Computed values

compound; symmetry; case; functional; remark; phonon thermal conductivity at 300 K and a defect density of 1 × 10¹⁷ cm⁻³ [W/m-K]; κL at 300 K with 1 × 10¹⁸ defects/cm³ [W/m-K]; phonon contribution to the thermal conductivity at 300 K with 1 × 10¹⁹ defects per cm³ [W/m-K]; κL at 300 K with 1 × 10²⁰ defects/cm³ [W/m-K]
3C-SiC; F-43m; Sc on C's site, charge +3, Sc relaxed off the site, like an interstitial beside a vacancy, no free-carrier scattering; r2SCAN + T-matrix and Boltzmann transport; "this method missed its lab check on dopants that give free carriers; the defect's scattering is probably a little low; rough, as an atom is too loosely held to be harmonic"; 501; 471; 334; 129